SrHf$_2$O$_4$F$_2$ (#14)
functional: r²SCAN+rVV10
formation energy: -3.94 eV/atom

YZnScO$_4$ (#160)
functional: HSE06
formation energy: -3.04 eV/atom

CuAuIn$_2$Se$_4$ (#111)
functional: r²SCAN+rVV10
formation energy: -0.48 eV/atom

Sc2S3-type Lu$_2$Se$_3$
functional: r2SCAN
formation energy: -2.10 eV/atom

KMnMoF$_6$ (#216)
functional: r2SCAN
formation energy: -2.82 eV/atom

Fe$_2$GeS$_4$ (#121)
functional: r²SCANh
formation energy: -0.47 eV/atom

MgB$_4$C$_2$N$_2$ (#64)
functional: r2SCAN
formation energy: -0.69 eV/atom

ScRuRhSb (#216)
functional: r2SCAN
formation energy: -0.70 eV/atom